compound	space group	case	theory	result
ordered InAs0.25Sb0.75	Pmm2	ε_biax = -1% in the (001) plane	PBEsol	E_strain 1.292 meV/atom; average in-plane stress (σ_xx + σ_yy)/2 (tensile > 0) -0.634 GPa
Hg4Zn2Se5Te	P3m1	ε_biax = +1% in the (10-10) plane	HISS	E_strain 1.733 meV/atom; average in-plane stress (σ_xx + σ_yy)/2 (tensile > 0) 0.955 GPa
4H-zinc sulphide	-	uniaxially strained by -2.4% along [11-20]	Stillinger-Weber (force field)	E_strain 2.888 meV/atom; σ (uniaxial, tension positive) -2.270 GPa
Cd2PbSeTe2	Cm	uniaxially strained by +0.75% along [010]	r2SCAN	E_strain 0.194 meV/atom; σ (uniaxial, tension positive) 0.226 GPa
YPtSb	F-43m	-0.75% uniaxial strain along [111]	PET-OMAD-S (machine-learned potential)	E_strain 0.554 meV/atom; σ (uniaxial, tension positive) -1.041 GPa
Zn2AgAu2Ca	P-3m1	under biaxial strain of -3% in the (0001) plane, other dimensions fixed	MACE-MPA-0 (machine-learned potential)	E_strain 22.19 meV/atom; average in-plane stress (σ_xx + σ_yy)/2 (tensile > 0) -6.514 GPa
rock-salt titanium monocarbide	Fm-3m	uniaxially strained by +1.5% along [001]	PET-MAD-S 1.6 (machine-learned potential)	E_strain 3.047 meV/atom; σ (uniaxial, tension positive) 6.259 GPa
zinc-blende InP	F-43m	-2.25% biaxial strain in the (110) plane, other dimensions held	Vashishta (force field)	E_strain 14.15 meV/atom; average in-plane stress (σ_xx + σ_yy)/2 (tensile > 0) -4.215 GPa